Computed values

- In<sub>2</sub>MgSe<sub>4</sub> in I-4, #82, Te-on-Se substitution (TeSe), 1 in 20: LAK (remark: doubtful: it includes the strain energy of another functional's geometry) energy of substitution 0.64 eV
- BeI<sub>3</sub>Rb in C2/m, #12: DFT-PBEsol formation energy per atom -1.14 eV per atom